r²SCAN gives Y substituting for Lu in LuAuAl (space group P31m) (1 in 9) a substitution energy E_sub of -0.06 eV.
LDA gives V3W3Mo (space group P-1) an electronic DOS in a window of about ±0.4 eV centered on the Fermi energy of 0.750 states/eV per atom.
PBEsol predicts that a neutral As vacancy (site 1 of 3) in In5AlAs3Sb3 (space group Pm) (24-atom cell, from the pure elements) has an E_f of 1.98 eV.
PBEsol gives Bi2Ca3NaH(100) surface (space group Immm) (9.2 Å thick film) a surface energy γ of 0.83 J/m^2.
PBEsol gives the point defect Bi_Te (site 2 of 3) in ordered CdSe0.25Te0.75 (space group Pc) (substitution level 1/12) (remark: doubtful) a total spin moment m_s of the cell of 0.997 μB and a highest spin magnetic moment among all atomic sites of 0.249 μB.
PBEsol+DMFT predicts that the point defect V_Al[0] (site 3 of 3) in Al6Ni3Co2Ru (space group I4mm) (periodic cell with 24 atoms) has a maximum dynamically screened moment of a d shell in the paramagnetic state of 0.273 μB and a highest instantaneous on-site magnetic moment of the d electrons of 1.372 μB.
GLLB-SC predicts that Mg5SrTe6 (space group C2/m) has a computed bandgap of 2.44 eV.
r²SCAN predicts that the point defect P_O (site 1 of 3) in Ruddlesden–Popper Ti2Sr3O7 (space group I4/mmm) (substitution level 1/28) has a substitution energy E_sub of 7.99 eV.
SOGGA11 gives Se substituting for O (site 1 of 3) in Sr2SnO4 (space group P42/ncm) (1 in 16) a substitution energy E_sub of 3.43 eV.
r²SCAN predicts that BiAlO4 (space group Cmmm) has an atomic volume of 11.2 Å3/atom.
HSE06 gives the point defect V_Ga[0] in cesium tetrabromogallate (space group Pnma) (periodic cell with 24 atoms) a computed E_LUMO − E_HOMO of 1.695 eV, a total spin moment m_s of the cell of 1 μB and a highest spin magnetic moment among all atomic sites of 0.428 μB.
r²SCAN0 predicts that the point defect Ir_Zn in zinc monoselenide (substitution level 1/16) has a computed widest DOS gap near the Fermi level E_F of 2.766 eV, a computed E_LUMO − E_HOMO of 2.766 eV, a total spin moment m_s of the cell of 3 μB and a highest spin magnetic moment among all atomic sites of 1.770 μB. In the lab, undoped ZnSe (zincblende, F-43m) shows a band gap of 2.7 eV (298 K).
r²SCAN predicts that MoZrHfSi2 (space group Cmmm) has a bulk modulus of 177 GPa.
r²SCAN predicts that Ti5Sb(010) surface (space group Cmmm) (19.5 Å thick film) has an electron work function of 4.40 eV.
HSE06 gives dipotassium monoxide (space group P4_2/mnm) a lattice parameter a of 6.092 angstrom, a lattice constant c of 4.196 angstrom, a mass density of 2.009 g/cc, an average nearest-neighbour interatomic distance of 2.656 angstrom and a mean interatomic distance between potassium and its 3 nearest neighbouring atoms of 2.664 angstrom. In the lab, K2O (CaF2 type, Fm-3m) shows a density of 2.32 g/cm³.
revTPSS gives a neutral O vacancy (next to 3 Ir) in MoIr3O8 (space group R-3) (24-atom cell, from the pure elements) (remark: doubtful: it includes the strain energy of another functional's geometry) an E_f of 3.53 eV.
optB88-vdW gives Ni substituting for Rh (12-fold site) in LaSc2Rh9 (space group C2/m) (1 in 27) (remark: doubtful: it includes the strain energy of another functional's geometry) a substitution energy E_sub of -0.11 eV.
r²SCAN gives Al8SiCN4S2 (space group Amm2) a mean interatomic distance between silicon and its 4 nearest neighbouring atoms of 2.279 angstrom.
optPBE-vdW predicts that CrCo2S4 (space group P-42m) has an electronic DOS in a window of about ±0.4 eV centered on the Fermi energy of 0.755 states/eV per atom, a spin polarization near the Fermi level of 19.16 % and a highest spin magnetic moment among all atomic sites of 0.759 μB.
HSE06 gives hcp Co (space group P63/mmc) (remark: doubtful: the cells may be in different spin or electronic states, so their differences needn't come from the stated change) a total magnetic moment per atom of 1.86 μB/atom. In the lab, Co (P63/mmc) shows a saturation moment per atom of 1.715 μB (hcp, 0 K).
r²SCAN predicts that the point defect Vac_V[0] in GaRhV6 (space group Pm-3) (32 atoms per supercell, pure elements as reference) has an E_f of 2.63 eV.
PET-OMat-S (machine-learned potential) gives the point defect In_Au (8-fold site) in SnZn4Au3Ca2 (space group C222) (substitution level 1/9) a substitution energy E_sub of 0.68 eV.
MS2 gives a neutral Si-on-Rh antisite in YbRh2Si2 (space group I4/mmm) (25-atom cell) an electronic DOS in a window of about ±0.4 eV centered on the Fermi energy of 0.389 states/eV per atom.
rMS-RPBEl predicts that divanadium phosphide (space group Pnma) has an electronic DOS in a window of about ±0.4 eV centered on the Fermi energy of 0.751 states/eV per atom.
r²SCAN predicts that Ni substituting for Al in C11b Cr2Al (space group I4/mmm) (20% Ni) has an electronic DOS in a window of about ±0.4 eV centered on the Fermi energy of 0.801 states/eV per atom.
MACE-MPA-0+D3(BJ) (machine-learned potential) predicts that PdZrGe(001) surface (space group Pnma) (11.5 Å thick film) has a surface energy γ of 2.58 J/m^2.
HSE06 gives the point defect V_Tl[0] (site 2 of 2) in InTl2ScBr6 (space group R3) (periodic cell with 30 atoms) a computed widest DOS gap near the Fermi level E_F of 1.990 eV, a computed E_LUMO − E_HOMO of 0.768 eV, a total spin moment m_s of the cell of 1 μB and a highest spin magnetic moment among all atomic sites of 0.369 μB.
r²SCAN gives Pt3W (space group P6_3/mmc) an atomic volume of 15.3 Å3/atom.
GW (G₀W₀@r²SCAN) gives the point defect In_Ga[0] (site 2 of 2) in Ga2InP3 (space group C2) (periodic cell with 36 atoms) (remark: doubtful: the k-mesh, or the interpolation on it, may be too coarse) a computed widest DOS gap near the Fermi level E_F of 1.928 eV and a computed E_LUMO − E_HOMO of 1.928 eV.
r²SCAN predicts that the point defect Ga_Si in ordered Ti5Ge1.5Si1.5 (space group P-62m) (substitution level 1/6) has a substitution energy E_sub of 0.75 eV.
r²SCAN predicts that the point defect Sb_Ge in IrGe2 (space group Fm-3m) (substitution level 1/16) has a substitution energy E_sub of 0.20 eV.
PBEsol predicts that a neutral N-on-C antisite (site 1 of 2) in Nb3AlC2N2 (space group P3m1) (32-atom cell, from the pure elements) has an E_f of -2.13 eV.